Computed values

We ran r2SCAN+rVV10//rev-vdW-DF2 on CH3CH2O on Ir(111) at an initial Cp coverage of 1.9 nm⁻² (periodic surface cell of 1.61 square nanometres) (remark: the same calculation in rev-vdW-DF2 missed its lab check on clean surfaces; the layer has a lower arrangement that the search missed) and found that its formation energy referenced to gas-phase CH4, H2O and H2 is 1.59 eV.
When Ga on Hf's site near the interface of amorphous HfO2 on amorphous InGaZn4O7 (1.2 Å into the amorphous HfO2 from interface 2, at a site bonded to 6 O) is calculated with hybrid DFT (HSE06) (remark: one site in one model; involves a charge at which the stack's own anions bond to each other; not converged with the cell's size; this method missed its lab check), the Hubbard U of the defect level, U_eff, with q = 0 as the middle charge state is -0.53 eV.
We ran hybrid DFT (HSE06) on the scandium-fluorine pair (Sc_Ga–F_i) in gallium nitride (charge 0, spin 1/2, about Cs symmetry, nucleus: Ga with 4 N at 1.95 to 1.96 Å, 2.7 Å from the atom with the most spin) (remark: this charge is never the stable one) and found that its ⁶⁹Ga quadrupolar coupling constant C_Q is 4.30 MHz, its EFG asymmetry parameter η is 0.80, its local spin population from Voronoi analysis is -0.001 electrons, its s-orbital spin population in the atom's PAW sphere is -0.002 electrons, its p-orbital spin population in the atom's PAW sphere is -0.004 electrons and its integrated d spin density inside the atomic PAW sphere is 0.002 electrons.
When an O atom (bonded to 3 Ga; 2.69 Å from the defect) at an O vacancy holding one H (charge +1; as H on metal; the missing O was bonded to 2 Ga; nearest metals Ga at 1.8 Å, Ga at 2.0 Å, Ga at 2.7 Å, In at 3.3 Å and In at 3.6 Å) in amorphous In-Ga oxide (In:Ga = 1:2) is calculated with HSE06 on r2SCAN geometries (remark: such values missed their lab check; a learned potential made the glass), the ¹⁷O NMR quadrupolar coupling parameter C_Q is 6.04 MHz.
We ran DFT (r2SCAN) on an O atom (bonded to 1 In and 2 Ga; 2.34 Å from the defect) at an O vacancy holding two H (charge +2; as one H on metal and a hydroxyl; the missing O was bonded to 1 In and 2 Ga; nearest metals Ga at 1.8 Å, Ga at 1.9 Å, In at 2.3 Å, Ga at 3.1 Å and Ga at 3.3 Å) in amorphous In-Ga oxide (In:Ga = 1:5) (remark: such values missed their lab check; a learned potential made the glass) and found that its ¹⁷O NMR quadrupolar coupling parameter C_Q is 5.57 MHz and its EFG asymmetry parameter η is 0.67.
We ran r2SCAN ΔSCF on r2SCAN+rVV10 geometries on a C atom (in C2H5Zn; bonded to 3 H and C) of the adsorbed product of the step ZnEt2 → ZnEt* + Et* on bare (10-10) face of AlN (at a coverage of 1.08/nm²) (remark: not checked against measurements; the product may have lower forms) and found that its ΔE_B(C 1s) versus C bonded to 3 H and C in ZnEt2 vapour is -0.26 eV, its initial-state part of the C 1s shift (relative to C bonded to 3 H and C in gaseous ZnEt2) is 1.33 eV and its final-state effect on the C 1s BE shift relative to C bonded to 3 H and C in gaseous ZnEt2 is -1.59 eV.
When a single Mn adatom on bare β-Si3N4(0001) (unreacted with the surface) is calculated with DFT-PBEsol (remark: the same calculation in r2SCAN+rVV10 missed its lab check; the surface is metastable, as it has a lower form), the atomic binding energy to the surface, referenced to the atom in vacuum (positive if bound) is 4.79 eV.
When scission of surface-bound Al(CH3)F into surface-bound AlF and CH3 on the Al/Ru termination of RuAl(110) is calculated with harmonic transition-state theory on RPBE//rev-vdW-DF2 (remark: no saddle, as the path falls straight to the products), the lg(k_fwd/s⁻¹) at 200 °C is 12.0, the lg(k_fwd/s⁻¹) at 300 °C is 12.0, the lg(k_fwd/s⁻¹) at 400 °C is 12.1 and the log10 of the reverse rate constant in s⁻¹ at 300 °C, per site at unit coverages is 11.3.
When solid B3N9Cl6 (SMILES N#[N+]N1[B-](Cl)(Cl)N([N+]#N)[B-](Cl)(Cl)N([N+]#N)[B-]1(Cl)Cl) (molecular solid, P21/c, 4 f.u. per primitive cell) is calculated with rev-vdW-DF2, the mean distance between bonded boron and chlorine atoms is 1.823 Å, the mean distance between bonded boron and nitrogen atoms is 1.593 Å, the shortest intermolecular d(Cl···N) is 3.30 Å, the shortest N···N contact between neighboring molecules is 3.17 Å and the shortest Cl···Cl contact between neighboring molecules is 3.51 Å.
When the gas-phase dissociation VEt4⁻ → VEt3 + C2H5⁻ is calculated with ωB97M-V//ωB97X-D3(BJ) (remark: not checked against measurements), the dissociation energy at 0 K is 3.71 eV.
We ran r2SCAN ΔSCF on r2SCAN+rVV10 geometries on a C atom (in C5H2F6O2; bonded to 3 F and C; one of 2 alike) of reacted hexafluoroacetylacetone (enol) (inserted into a surface Ge-Si bond) on OH/H-terminated Si0.5Ge0.5(100) (OH on Si and H on Ge of each dimer, alternating sides along the row) (at a coverage of 0.82/nm²) (remark: not checked against measurements; one random arrangement of the alloy; other products may be lower; less sure, as electrons probably drifted into a level that the hole pulls down) and found that its C 1s binding energy shift referenced to gas-phase 1,1,1,5,5,5-hexafluoro-2,4-pentanedione (C bonded to 3 F and C), mean over 2 such atoms is -2.29 eV and its final-state (screening) part of the C 1s shift (relative to C bonded to 3 F and C in gaseous Hhfac, a mean over 2 such atoms) is -1.27 eV.
We ran LAK on r2SCAN geometries on I-doped InGaZnO4 (R3m, 1.56% of O sites, 7.7×10²⁰ cm⁻³) (Ga and Zn on distinct layers, neutral supercell dopants, site coordinated by 1 Ga + 3 Zn, host r2SCAN lattice constants, SOC neglected) (remark: not checked against measurements) and found that its dopant-induced energy shift of the lowest-lying state split from the valence-band edge is -0.212 eV, its VBM spectral weight (lowest split component) is 21 %, its valence band edge shift due to doping (second split component from the bottom) is -0.011 eV and its spectral weight of the second-lowest sublevel of the split valence band edge is 63 %.
When wurtzite-type Zn0.67Mg0.33O with strontium substituted on 16.7% of the cation sites (zero pressure, one Zn24Mg16Sr8O48 SQS, single-domain state) is calculated with DFT (LDA) (remark: not checked against measurements), the stiffness coefficient C11 is 161 GPa, the stiffness coefficient C12 is 103 GPa, the stiffness coefficient C13 is 97 GPa, the stiffness coefficient C33 is 164 GPa and the stiffness coefficient C44 is 33 GPa.
When the scandium-titanium pair (Sc_Hf–Ti_Hf) in polar orthorhombic hafnium oxide [Pca21] (charge 0, spin 1/2, about C1 symmetry, nucleus: Sc with 7 O at 2.05 to 2.38 Å, part of the defect, 2.38 Å from the atom with the most spin) is calculated with DD-PBE0 on HSE06 geometries (remark: a lower, rearranged state exists; the electron may be partly the host's own), the local spin population from Voronoi analysis is -0.006 electrons.
We ran transition-state theory on r2SCAN+rVV10 on the reaction Si-H + CH3OH → Si-OCH3 + H2 of one molecule with one Si-H bond in amorphous SiC:H with a hydrogen content of 42 at.% (simulation cell Si40C44H60) (r(Si–H) = 1.49 Å, one bond selected for low E_TS, attacked Si CN = 1 (H) + 3 (C), leaving H CN = 1 (Si)) (remark: not checked against measurements; the glass is a bond-switching model; no tunnelling or back reaction) and found that its log₁₀ A (pre-exponential factor A in s⁻¹, with zero-point correction, 25 °C) is 13.8, its log₁₀ k (k in s⁻¹, from the reactant complex, 400 °C) is 1.2, its log10(r/s⁻¹) for the per-bond rate r at 400 °C and an equilibrium gas pressure of 1 bar is -3.7, its log₁₀ A (pre-exponential factor A in s⁻¹, with zero-point correction, 400 °C) is 12.6, its log₁₀ k (k in s⁻¹, from the reactant complex, 900 °C) is 5.7 and its log10(r/s⁻¹) for the per-bond rate r at 900 °C and an equilibrium gas pressure of 1 bar is -0.1.
We ran HSE06 on r2SCAN geometries on an In atom (neighbours O at 2.11, 2.17, 2.20 and 2.26 Å; H at 1.92 Å; nearest metal In at 3.16 Å; 1.92 Å from the defect) at interstitial H (charge -1; as H on metal; nearest metals In at 1.9 Å, In at 2.0 Å, Zn at 2.5 Å, In at 3.0 Å and In at 3.6 Å) in amorphous oxide with a metal composition of In:Ga:Zn = 10:1:1 (remark: such values missed their lab check, which had only other elements; a learned potential made the glass; usually not the lowest form at this charge) and found that its ¹¹⁵In nuclear quadrupole coupling constant (C_Q) is 216 MHz and its EFG asymmetry parameter η is 0.08.
We ran HSE06 on r2SCAN geometries on an O atom (bonded to 3 In and 1 Zn; 2.91 Å from the defect) at an O vacancy holding two H (charge 0; as two H on metals; the missing O was bonded to 1 In and 2 Zn; nearest metals Zn at 1.9 Å, In at 2.1 Å, Zn at 2.1 Å, Zn at 2.8 Å and Zn at 3.0 Å) in amorphous oxide with a metal composition of In:Ga:Zn = 5:1:6 (remark: such values missed their lab check; a learned potential made the glass; includes a lasting rearrangement of the glass) and found that its ¹⁷O NMR quadrupolar coupling parameter C_Q is 1.44 MHz.
We ran r2SCAN+rVV10//rev-vdW-DF2 on HCOOH(ads) → HCOO(ads) + H(ads) on MeCp-covered Rh(111) (1.9 MeCp/nm²) (periodic surface cell of 1.57 square nanometres) (remark: not checked against measurements; the slab's lower magnetic state isn't used) and found that its reaction energy relative to isolated adsorbed species, without coadsorbate interactions is -0.99 eV.
When the silicon-silicon pair (Si_Hf–Si_Hf) in hafnium silicate [I41/amd] (charge -1, spin 1/2, about C1 symmetry, nucleus: O with 2 Si at 1.64 to 2.07 Å and 1 Hf at 2.18 Å, 2.07 Å from the atom with the most spin) is calculated with r2SCAN on HSE06 geometries (remark: this charge is never the stable one; in a test radical the isotropic part was over 25% off the all-electron value), the a_iso(¹⁷O) is -56.7 MHz and the ¹⁷O anisotropic hfi parameter (A∥ − a)/2 is -10.6 MHz.
When CH3OH(ads) → CH3(ads) + OH(ads) on Ru(0001) at a p-cymene precoverage of 0.6 nm⁻² (1.59 nm² cell, cymene: p-cymene) is calculated with rev-vdW-DF2 (remark: this method missed its lab check on clean surfaces' barriers; the clean surface's cell may differ in width), the transition-state energy relative to that on the clean surface, both referenced to the gas phase is 0.22 eV.
When an O vacancy in amorphous In-Ga-Zn oxide (In:Ga:Zn = 2:3:1) (174-atom sample no. 4) is calculated with HISS (remark: a learned potential made the glass; not checked against measurements; corrected for the glass's own relaxation), the activation energy for long-range migration out of the deepest trap site, charge +2 is 1.36 eV.
When yttrium substituting for germanium (Y_Ge) in rutile germanium dioxide (charge +1, spin 1, about C2v symmetry, nucleus: Ge with 6 O at 1.88 to 1.92 Å, 4.3 Å from the atom with the most spin, mean of 4 alike) is calculated with hybrid DFT (HSE06) (remark: the isotropic part lacks core polarization), the ⁷³Ge A-tensor principal component with the smallest absolute value is 0.50 MHz, the ⁷³Ge hyperfine principal value A_2 (ordered by magnitude) is 0.67 MHz and the largest-magnitude principal value of the ⁷³Ge hyperfine tensor is 0.68 MHz.
When the niobium-oxygen pair (Nb_Zr–O_i) in monoclinic zirconia [P21/c] (charge -2, spin 1/2, about C1 symmetry, nucleus: Zr with 8 O at 2.08 to 2.52 Å, 3.39 Å from the atom with the most spin) is calculated with hybrid DFT (HSE06) (remark: hardly checked against measurements for such a metal; the isotropic part is numerically unsure by about 3 MHz; the isotropic part lacks core polarization), the ⁹¹Zr principal hyperfine coupling constant of smallest magnitude is -11.2 MHz, the zirconium-91 principal hyperfine coupling (intermediate in magnitude) is -12.6 MHz and the ⁹¹Zr principal hyperfine coupling constant of largest magnitude is -12.8 MHz.
We ran rev-vdW-DF2//r2SCAN+rVV10 on the etch step (*O)3SiF + HF(g) + H2O(g) → (*O)2SiF2 + *OH + H2O(g) (HF breaking the Si-O back bond, with H2O as the proton's relay; biaxially strained by +4%) on α-cristobalite SiO2(101) with 4.9 ≡Si-OH per nm² (one OH per surface Si bearing it) (in-plane supercell area: 1.76 nm2) (remark: r2SCAN+rVV10 missed its lab check on barriers) and found that its activation energy E_a, referenced to the adsorbed state is 1.07 eV, its apparent activation barrier relative to the separated reactants is -0.27 eV, its activation energy of the reverse reaction, measured from the adsorbed products is 0.54 eV and its effective activation energy E_a,eff (largest uphill climb from any state to a later one, desorption included) is 1.14 eV.
We ran PBEsol at r2SCAN's lattice on the carbon-germanium pair (C_Al–Ge_Al) in alpha-alumina [R-3c] (defect charge 0, C3 point symmetry) and found that its average C–O bond length over 3 bonds to the defect C is 1.495 Å.
When the silver-lithium pair (Ag_Zn–Li_i) in zinc oxide (charge +1, Cs symmetry, local vibrational mode: the 4th highest of 5, mostly of atoms other than the defect's Li, in a phonon gap) is calculated with DFT (r2SCAN) (remark: its lab check passed, but had no case like this), the harmonic wavenumber ν̃ is 343 cm^-1 and the harmonic mode frequency ω (defect Li as ⁶Li instead of ⁷Li) is 344 cm^-1.
We ran optB86b-vdW on r2SCAN geometries on niobium interstitial migration in ditungsten carbide [P-31m] (remark: not checked against measurements) and found that its activation energy for migration in the [001] direction is 1.61 eV, its 3D migration barrier is 1.64 eV, its transition-state solution energy of Nb, highest saddle, vs. elemental bulk Nb is 6.77 eV, its E_int − E_min, with E_int for the true interstitial and E_min for the lowest-energy form, on a host site is 0.51 eV and its activation energy for migration as a true interstitial, with no stop on a host atom's site is 1.13 eV.
When the reaction Ga(CH3)2* → GaCH3* + CH3* (decomposition of an adsorbed fragment; the group's CH3 moves to a surface In atom that is bonded to its site, and its Ga atom bonds to a surface P atom that is two bonds from its site) at two bonded surface atoms (In-CH3 and P-Ga(CH3)2) on otherwise clean InP(110) surface (1.47 nm² simulation cell) is calculated with rev-vdW-DF2//r2SCAN+rVV10 (remark: r2SCAN+rVV10 missed its lab check on barriers), the energy barrier is 0.79 eV and the barrier for the reverse reaction is 0.46 eV.
We ran DFT-PBEsol on the band of the Ga-O stretch of OH bonded to Ga (the higher in wavenumber of 2 such; one mode per cell) at the reacting site before the step O-H* + HfCl4 → O-HfCl3* + HCl on InGaZnO4 (amorphous, surface OH: 6.9 nm⁻²) (slab model with a cell area of 1.2 nm²) (remark: such values missed their lab check in r2SCAN+rVV10; one small patch, and a learned potential made the glass) and found that its band position (harmonic approximation) is 669 cm^-1.
When an H atom (neighbours Zn at 1.60 Å (which has 3 O), Zn at 1.87 Å (4 O); nearest O at 2.43 and 2.51 Å) at an O vacancy holding two H (charge 0; as two H on metals; the missing O was bonded to 2 In and 2 Zn; nearest metals In at 2.2 Å, In at 2.2 Å, Zn at 2.4 Å, Zn at 3.1 Å and Zn at 3.1 Å) in amorphous oxide with a metal composition of In:Ga:Zn = 2:1:3 is calculated with DFT (r2SCAN) (remark: such values missed their lab check, which had only other elements; a learned potential made the glass), the C_Q (e²qQ/h) of ²H is 0.051 MHz and the EFG asymmetry parameter η is 0.56.
When a surface Co atom (bonded to 7 Si, and to Nb of the adsorbate; 0.6 Å below the adsorbate-free surface's top heavy atom; one of 3 alike) beside reacted NbCl5 (split into Cl3Nb (on Co and Si) and 2 × Cl (on Si)) on adsorbate-free CoSi2(111) cut to expose an intact Si-Co-Si sandwich layer (at a coverage of 0.91/nm²) is calculated with r2SCAN+rVV10 (remark: other products may be lower), the minimum Co–Si bond length is 2.28 Å, the d_max(Co–Si) is 2.36 Å and the bond length between surface Co and adsorbate Nb is 2.66 Å.
When Ir on C's site in C [Fd-3m] (net spin 1 μB at charge 0 and 0 μB at charge -1) is calculated with DD-r2SCAN (remark: such values missed their lab check), the lattice relaxation energy in charge state 0, starting from the relaxed structure of charge state -1 is 0.23 eV, the mean number of phonons emitted (Huang–Rhys factor) on relaxing in charge state 0 from the charge -1 geometry is 8.9, the ħω_eff, charge state q = 0, along the 0/-1 configuration coordinate is 25 meV, the lattice relaxation energy in charge state -1, starting from the relaxed structure of charge state 0 is 0.26 eV, the mean number of phonons emitted (Huang–Rhys factor) on relaxing in charge state -1 from the charge 0 geometry is 9.3 and the ħω_eff, charge state q = -1, along the 0/-1 configuration coordinate is 28 meV.